## Mo3Si4C7 in #160, at p = 10 GPa
DFT-PBEsol results
average volume per atom: 10.8 Å³ per atom

## Co3RuSi8 in #65
PET-OMat-S (machine-learned potential) results
frequency of the lowest Γ-point optical mode (negative values denote imaginary frequencies): 79.08 cm^-1

## Sn3S5Te in #156
TM results
remark: doubtful: it includes the strain energy of another functional's geometry
enthalpy of formation: -0.47 eV per atom

## Cs2GeF2Br2Cl2 in #69
DFT-r2SCAN results
enthalpy of formation: -1.99 eV per atom

## TaTi2Si3 in #65
DFT-PBEsol results
calculated bandgap: 0.00 eV

## Pb5SrTe6 in #12
DFT-HSE06 results
calculated minimum direct band gap: 1.554 eV
reciprocal of the direction-averaged inverse hole effective mass: 0.213 mₑ

## BaSe2S in P-421m
DFT-PBEsol results
enthalpy of formation: -1.07 eV per atom

## TiTa2SnC4 in R3m
WC results
density of states within about 0.2 eV of the Fermi energy: 0.142 states/eV per atom

## HTT NiLa2O4, +5.4% shear, axes [100] and [001]
vdW-DF-cx results
remark: not the ground state
total magnetic moment per atom: 0.12 μB per atom

## NiOF3 in C2/m
DFT (LDA) results
total magnetic moment per atom: 0.46 μB per atom

## PdN2F14 in #87, +4.5% biaxial strain in (001), no Poisson relaxation
DD-RSH-CAM results
calculated bandgap: 9.82 eV

## MnCu2Ba2O2Se2 in #139
DFT-r2SCAN results
density of states within about 0.2 eV of the Fermi energy: 0.080 states/eV per atom
spin polarization P close to the Fermi level: -27.08 %
largest local magnetic moment (spin contribution): 4.420 μB

## Cu5Co3 in #99
PBEsol+SOC results
density of states within about 0.2 eV of the Fermi energy: 0.763 states/eV per atom
largest local magnetic moment (spin contribution): 1.585 μB
maximum absolute site-resolved orbital moment m_orb: 0.080 μB

## Si3H10Cl2N2O4 in #2
rVV10 results
B0: 16 GPa

## VTi2ZrC4 in #12
DFT-PBEsol results
density of states within about 0.2 eV of the Fermi energy: 0.284 states/eV per atom

## Fr3HBr2 in #164
r2SCAN+SOC results
remark: doubtful
reciprocal of the direction-averaged inverse hole effective mass: 7.811 mₑ

## YMn2O6 in P-31m
PET-OMat-S (machine-learned potential) results
frequency of the lowest Γ-point optical mode (negative values denote imaginary frequencies): 141.4 cm^-1

## YScN2 in C2/m, -1.5% uniaxial strain along [010]
DFT-HSE06 results
calculated minimum direct band gap: 1.597 eV

## BiSnCu in #166, at p = 6 GPa
DFT (LDA) results
remark: doubtful
density of states within about 0.2 eV of the Fermi energy: 0.371 states/eV per atom

## SrGeSb2O8 in C2/m
DFT-HSE06 results
calculated bandgap: 3.44 eV

## C4H6N2S2Sn in #59
r2SCAN+rVV10+SOC results
enthalpy of formation: -0.05 eV per atom

## ordered KI1.5Br0.5 in #12
DFT-r2SCAN results
average volume per atom: 50.0 Å³ per atom

## FeS (iron(II) sulfide) in #187, at p = 6 GPa
DFT (LDA) results
remark: not the ground state
calculated bandgap: 0.00 eV
observed: FeS (P-62c): band gap = 0.1 eV (p-type)

## Ni2CoTiGe2 in #99
HSE12s results
calculated bandgap: 0.00 eV

## ZnCuS2O8 in #12, (001) plane strained biaxially by +1.5%
DFT-r2SCAN results
average volume per atom: 11.3 Å³ per atom

## C7H5Br2NO2 in #2, uniaxial [010] strain of +1%
mBEEF results
calculated minimum direct band gap: 3.080 eV

## GaCu2AgTe4 in #25
DFT-r2SCAN results
density of states within about 0.4 eV of the Fermi energy: 0.569 states/eV per atom
relative energy E_rel (reference: I-42m ordering): 9.838 meV/atom

## C3I3N3 in #167, at p = 1.5 GPa
r2SCAN+rVV10 results
conduction-band effective mass: 0.99 mₑ

## Co6RuNi in Pmm2
DFT-PBEsol results
average volume per atom: 10.7 Å³ per atom

## MoNbHfS6 in #146
DFT-HSE06 results
remark: not the ground state
total magnetic moment per atom: 0.33 μB per atom

## In4NAsSb2 in #156
BEEF-vdW results
remark: doubtful: it includes the strain energy of another functional's geometry
enthalpy of formation: 0.18 eV per atom

## InVO4 (indium vanadate) in #88, fixed ScVO4 cell
DD-RSH-CAM results
calculated bandgap: 4.18 eV